compound, symmetry, functional, result
rubidium hydroxide, "Cmc21, No. 36", r²SCAN, maximum electromechanical coupling coefficient k_t² 0.4 %; highest longitudinal piezoelectric charge constant 7.5 pC/N; maximum longitudinal piezoelectric stress coefficient 0.11 C/m2; maximum longitudinal piezoelectric voltage coefficient 93.0 mV m/N; hydrostatic piezoelectric charge coefficient 2.9 pC/N; highest piezoelectric charge constant in shear 11.5 pC/N
NaLi2Cl3, "Cmc21, No. 36", r²SCAN, maximum electromechanical coupling coefficient k_t² 32.5 %; maximum longitudinal piezoelectric stress coefficient 0.68 C/m2
K6HgSe4, P63mc, r2SCAN+rVV10, "maximum electromechanical coupling coefficient k_t² 11.0 %; highest longitudinal piezoelectric charge constant 37.6 pC/N; maximum longitudinal piezoelectric stress coefficient 0.44 C/m2; largest transverse piezoelectric stress coefficient e31,f of a film clamped in plane 0.47 C/m2; maximum longitudinal piezoelectric voltage coefficient 413.7 mV m/N; largest ratio of the squared effective piezoelectric coefficient e31,f to the absolute permittivity 2.8 GPa"
SrBiAlO4, "Cm, No. 8", r²SCAN, "maximum electromechanical coupling coefficient k_t² 30.5 %; maximum longitudinal piezoelectric stress coefficient 4.83 C/m2; largest transverse piezoelectric stress coefficient e31,f of a film clamped in plane 11.26 C/m2; largest ratio of the squared effective piezoelectric coefficient e31,f to the absolute permittivity 125.0 GPa; hydrostatic piezoelectric charge coefficient 20.4 pC/N; maximum thickness-shear electromechanical coupling coefficient k² 83.2 %"
Na2Sr2Ti4VSi2O16(PO4), P1, r²SCAN, "maximum electromechanical coupling coefficient k_t² 26.8 %; maximum longitudinal piezoelectric stress coefficient 7.15 C/m2; largest transverse piezoelectric stress coefficient e31,f of a film clamped in plane 3.38 C/m2; largest ratio of the squared effective piezoelectric coefficient e31,f to the absolute permittivity 15.5 GPa; hydrostatic piezoelectric charge coefficient 29.1 pC/N; maximum thickness-shear electromechanical coupling coefficient k² 20.0 %"
calcium thioaluminate, "I-4, No. 82", r²SCAN, maximum electromechanical coupling coefficient k_t² 10.3 %; highest longitudinal piezoelectric charge constant 30.3 pC/N; maximum longitudinal piezoelectric stress coefficient 0.73 C/m2; maximum longitudinal piezoelectric voltage coefficient 254.0 mV m/N; hydrostatic piezoelectric charge coefficient 0.0 pC/N; highest piezoelectric charge constant in shear 126.1 pC/N
Ca2CdAs2, Cmc21, r2SCAN+rVV10, "maximum electromechanical coupling coefficient k_t² 8.9 %; highest longitudinal piezoelectric charge constant 28.4 pC/N; maximum longitudinal piezoelectric stress coefficient 0.90 C/m2; largest transverse piezoelectric stress coefficient e31,f of a film clamped in plane 1.16 C/m2; maximum longitudinal piezoelectric voltage coefficient 145.1 mV m/N; largest ratio of the squared effective piezoelectric coefficient e31,f to the absolute permittivity 7.6 GPa"
NaCaTi2VSiO10, C2, r²SCAN, "maximum electromechanical coupling coefficient k_t² 24.5 %; highest longitudinal piezoelectric charge constant 39.3 pC/N; maximum longitudinal piezoelectric stress coefficient 6.33 C/m2; largest transverse piezoelectric stress coefficient e31,f of a film clamped in plane 2.23 C/m2; maximum longitudinal piezoelectric voltage coefficient 40.7 mV m/N; largest ratio of the squared effective piezoelectric coefficient e31,f to the absolute permittivity 13.7 GPa"
La3O2NSe, "R3m, No. 160", r²SCAN, "maximum electromechanical coupling coefficient k_t² 2.5 %; highest longitudinal piezoelectric charge constant 14.8 pC/N; maximum longitudinal piezoelectric stress coefficient 0.92 C/m2; largest transverse piezoelectric stress coefficient e31,f of a film clamped in plane 1.04 C/m2; maximum longitudinal piezoelectric voltage coefficient 61.5 mV m/N; largest ratio of the squared effective piezoelectric coefficient e31,f to the absolute permittivity 4.5 GPa"
Na6CdTe4, "P63mc, No. 186", r2SCAN+rVV10, "maximum electromechanical coupling coefficient k_t² 4.9 %; highest longitudinal piezoelectric charge constant 21.9 pC/N; maximum longitudinal piezoelectric stress coefficient 0.34 C/m2; largest transverse piezoelectric stress coefficient e31,f of a film clamped in plane 0.33 C/m2; maximum longitudinal piezoelectric voltage coefficient 218.7 mV m/N; largest ratio of the squared effective piezoelectric coefficient e31,f to the absolute permittivity 1.1 GPa"
LiEr3SiS7, "P63, No. 173", r2SCAN+rVV10, "maximum electromechanical coupling coefficient k_t² 28.2 %; highest longitudinal piezoelectric charge constant 77.7 pC/N; maximum longitudinal piezoelectric stress coefficient 2.07 C/m2; largest transverse piezoelectric stress coefficient e31,f of a film clamped in plane 2.24 C/m2; maximum longitudinal piezoelectric voltage coefficient 235.7 mV m/N; largest ratio of the squared effective piezoelectric coefficient e31,f to the absolute permittivity 22.7 GPa"
sodium hydroxide, "R3m, No. 160", r²SCAN, maximum electromechanical coupling coefficient k_t² 36.5 %; highest longitudinal piezoelectric charge constant 42.6 pC/N; maximum longitudinal piezoelectric stress coefficient 0.84 C/m2; maximum longitudinal piezoelectric voltage coefficient 447.0 mV m/N; hydrostatic piezoelectric charge coefficient 30.4 pC/N; highest piezoelectric charge constant in shear 84.9 pC/N
lithium thioantimonate, "Pmn21, No. 31", r²SCAN, "maximum electromechanical coupling coefficient k_t² 2.0 %; highest longitudinal piezoelectric charge constant 7.3 pC/N; maximum longitudinal piezoelectric stress coefficient 0.26 C/m2; largest transverse piezoelectric stress coefficient e31,f of a film clamped in plane 0.24 C/m2; maximum longitudinal piezoelectric voltage coefficient 117.3 mV m/N; largest ratio of the squared effective piezoelectric coefficient e31,f to the absolute permittivity 1.0 GPa"
Li2MgCl4, "Pc, No. 7", r²SCAN, "maximum electromechanical coupling coefficient k_t² 11.5 %; highest longitudinal piezoelectric charge constant 20.2 pC/N; maximum longitudinal piezoelectric stress coefficient 0.34 C/m2; largest transverse piezoelectric stress coefficient e31,f of a film clamped in plane 0.25 C/m2; maximum longitudinal piezoelectric voltage coefficient 423.0 mV m/N; largest ratio of the squared effective piezoelectric coefficient e31,f to the absolute permittivity 1.4 GPa"
Li2PbSiO4, "I-42m, No. 121", r²SCAN, maximum electromechanical coupling coefficient k_t² 9.3 %; maximum longitudinal piezoelectric stress coefficient 2.09 C/m2; hydrostatic piezoelectric charge coefficient 0.0 pC/N; maximum thickness-shear electromechanical coupling coefficient k² 83.8 %
Li2HgOBr2, "Cmc21, No. 36", r2SCAN+rVV10, "maximum electromechanical coupling coefficient k_t² 9.7 %; highest longitudinal piezoelectric charge constant 15.8 pC/N; maximum longitudinal piezoelectric stress coefficient 0.73 C/m2; largest transverse piezoelectric stress coefficient e31,f of a film clamped in plane 0.39 C/m2; maximum longitudinal piezoelectric voltage coefficient 161.7 mV m/N; largest ratio of the squared effective piezoelectric coefficient e31,f to the absolute permittivity 1.6 GPa"
AgGeBr3, R3c, r2SCAN+rVV10, maximum electromechanical coupling coefficient k_t² 6.3 %; highest longitudinal piezoelectric charge constant 31.9 pC/N; maximum longitudinal piezoelectric stress coefficient 0.59 C/m2; maximum longitudinal piezoelectric voltage coefficient 193.0 mV m/N; hydrostatic piezoelectric charge coefficient 9.0 pC/N; highest piezoelectric charge constant in shear 35.0 pC/N
CuScTe2, "P3m1, No. 156", r²SCAN, "maximum electromechanical coupling coefficient k_t² 0.8 %; highest longitudinal piezoelectric charge constant 5.5 pC/N; maximum longitudinal piezoelectric stress coefficient 0.39 C/m2; largest transverse piezoelectric stress coefficient e31,f of a film clamped in plane 0.25 C/m2; maximum longitudinal piezoelectric voltage coefficient 27.5 mV m/N; largest ratio of the squared effective piezoelectric coefficient e31,f to the absolute permittivity 0.3 GPa"
MgScAl3SiN6, "P21, No. 4", r²SCAN, "maximum electromechanical coupling coefficient k_t² 13.2 %; highest longitudinal piezoelectric charge constant 11.2 pC/N; maximum longitudinal piezoelectric stress coefficient 2.20 C/m2; largest transverse piezoelectric stress coefficient e31,f of a film clamped in plane 1.80 C/m2; maximum longitudinal piezoelectric voltage coefficient 78.5 mV m/N; largest ratio of the squared effective piezoelectric coefficient e31,f to the absolute permittivity 25.1 GPa"
NaY3SiS7, P63, r2SCAN+rVV10, "maximum electromechanical coupling coefficient k_t² 17.7 %; highest longitudinal piezoelectric charge constant 40.5 pC/N; maximum longitudinal piezoelectric stress coefficient 1.77 C/m2; largest transverse piezoelectric stress coefficient e31,f of a film clamped in plane 1.47 C/m2; maximum longitudinal piezoelectric voltage coefficient 167.0 mV m/N; largest ratio of the squared effective piezoelectric coefficient e31,f to the absolute permittivity 11.1 GPa"
Li2CdBr4, "Pmn21, No. 31", r2SCAN+rVV10, "maximum electromechanical coupling coefficient k_t² 7.4 %; highest longitudinal piezoelectric charge constant 18.6 pC/N; maximum longitudinal piezoelectric stress coefficient 0.32 C/m2; largest transverse piezoelectric stress coefficient e31,f of a film clamped in plane 0.30 C/m2; maximum longitudinal piezoelectric voltage coefficient 334.6 mV m/N; largest ratio of the squared effective piezoelectric coefficient e31,f to the absolute permittivity 1.7 GPa"
K2BaSnS4, "Cm, No. 8", r2SCAN+rVV10, "maximum electromechanical coupling coefficient k_t² 10.7 %; highest longitudinal piezoelectric charge constant 35.6 pC/N; maximum longitudinal piezoelectric stress coefficient 0.57 C/m2; largest transverse piezoelectric stress coefficient e31,f of a film clamped in plane 0.84 C/m2; maximum longitudinal piezoelectric voltage coefficient 361.2 mV m/N; largest ratio of the squared effective piezoelectric coefficient e31,f to the absolute permittivity 7.7 GPa"
CsZn2Cl5, "P31m, No. 157", r2SCAN+rVV10, "maximum electromechanical coupling coefficient k_t² 8.0 %; highest longitudinal piezoelectric charge constant 13.4 pC/N; maximum longitudinal piezoelectric stress coefficient 0.28 C/m2; largest transverse piezoelectric stress coefficient e31,f of a film clamped in plane 0.16 C/m2; maximum longitudinal piezoelectric voltage coefficient 309.0 mV m/N; largest ratio of the squared effective piezoelectric coefficient e31,f to the absolute permittivity 0.5 GPa"
Li2HfWO6, "R3, No. 146", r²SCAN, "maximum electromechanical coupling coefficient k_t² 8.9 %; highest longitudinal piezoelectric charge constant 12.5 pC/N; maximum longitudinal piezoelectric stress coefficient 2.77 C/m2; largest transverse piezoelectric stress coefficient e31,f of a film clamped in plane 2.00 C/m2; maximum longitudinal piezoelectric voltage coefficient 34.4 mV m/N; largest ratio of the squared effective piezoelectric coefficient e31,f to the absolute permittivity 11.9 GPa"
Sm3SbO7, Amm2, r²SCAN, "maximum electromechanical coupling coefficient k_t² 30.4 %; highest longitudinal piezoelectric charge constant 41.6 pC/N; maximum longitudinal piezoelectric stress coefficient 3.46 C/m2; largest transverse piezoelectric stress coefficient e31,f of a film clamped in plane 3.03 C/m2; maximum longitudinal piezoelectric voltage coefficient 109.6 mV m/N; largest ratio of the squared effective piezoelectric coefficient e31,f to the absolute permittivity 27.7 GPa"